MACE-MPA-0 (machine-learned potential) gives the (110) facet of VNiSi (F-43m) (3.8 Å thick film) a surface energy of 1.8 J/m².
DFT (r2SCAN) gives the (001) facet of beta-antimony dioxide (C2/c) (11.7 Å thick film) a surface energy of 1.8 J/m².
DFT (r2SCAN) predicts that the (10-10) surface of Mo3CP2 (R32) (7.8 Å film) (remark: doubtful: it includes the strain energy of another functional's geometry) has a surface energy of 2.4 J/m².
DFT (LDA) gives the (0001) facet of Cu₃Sn (P6₃/mmc) (8.5 Å thick film) (remark: doubtful: it includes the strain energy of another functional's geometry) a surface energy of 1.3 J/m².
DFT (r2SCAN) gives the (0001) facet of hexagonal chromium disilicide (10.6 Å thick film) (remark: doubtful: it includes the strain energy of another functional's geometry) a surface energy of 2.0 J/m².
WC predicts that the (11-20) facet of In₂CO (R3m) (5.5 Å thick film) (remark: doubtful: it includes the strain energy of another functional's geometry) has a surface energy of 1.1 J/m².
DFT (PBEsol) gives the (001) facet of CrGeTe₂ (Pnnm) (4.0 Å thick film) a surface energy of 0.3 J/m².
MACE-MPA-0 (machine-learned potential) gives the (110) surface of TiSnS4 (Imma) (7.6 Å film) a surface energy of 0.3 J/m².
DFT (r2SCAN) gives the (11-20) facet of K₂CdZnBi₂ (P-6m2) (7.2 Å thick film) a surface energy of 0.4 J/m².
MACE-MPA-0 (machine-learned potential) predicts that the (100) facet of PbSn₄Se₅ (I4/mmm) (6.5 Å thick film) has a surface energy of 0.4 J/m².
PET-OMat-S (machine-learned potential) predicts that the (110) facet of GeAlAsSe (P4/mmm) (11.0 Å thick film) has a surface energy of 0.2 J/m².
DFT (PBEsol) gives the (110) facet of ordered Hf₀.₅Zr₀.₅C (P4/mmm) (7.0 Å thick film) a surface energy of 1.9 J/m².
EAM (force field) predicts that the (110) facet of Ni₂Cu₃ (I4/mmm) (3.5 Å thick film) has a surface energy of 2.6 J/m².
DFT (PBEsol) gives the (11-20) facet of ordered HgSe₀.₅Te₀.₅ (R3m) (4.5 Å thick film) a surface energy of 0.1 J/m².
MS2 predicts that the (010) facet of In₃P₂As (Imm2) (6.4 Å thick film) (remark: doubtful: it includes the strain energy of another functional's geometry) has a surface energy of 0.7 J/m².
DFT (PBEsol) gives the (100) facet of NiAgCu₂ (I-4m2) (3.7 Å thick film) a surface energy of 1.6 J/m².
DFT (PBEsol) gives the (100) facet of ordered W₀.₅Mo₀.₅N (Pnnm) (9.9 Å thick film) (remark: doubtful: it includes the strain energy of another functional's geometry) a surface energy of 2.4 J/m².
DFT (PBEsol) gives the (100) facet of TiIrO₄ (Cmmm) (9.6 Å thick film) a surface energy of 1.5 J/m².
DFT (r2SCAN) predicts that the (110) facet of CsCl-type IrGa (6.5 Å thick film) (remark: doubtful: it includes the strain energy of another functional's geometry) has a surface energy of 1.5 J/m².
MEAM (force field) gives the (111) facet of platinum (Pt) (20.6 Å thick film) a surface energy of 1.7 J/m². Experimentally, Pt (Fm-3m) has a mean surface energy of 2.28 J/m² (solid at melting point).
rigid-ion Morse (force field) gives the (11-20) surface of α-LiAlO2 (R-3m) (5.6 Å film) a surface energy of 2.6 J/m².
DFT (r2SCAN) gives the (001) surface of CoFe (Cmme) (7.9 Å film) (remark: doubtful: it includes the strain energy of another functional's geometry) a surface energy of 2.7 J/m².
DFT (PBEsol) predicts that the (001) facet of θ-CuGa₂ (P4/mmm) (17.3 Å thick film) has a surface energy of 1.1 J/m².
DFT (PBEsol) predicts that the (100) surface of BeZnSnGeP4 (I-4) (13.5 Å film) has a surface energy of 1.1 J/m².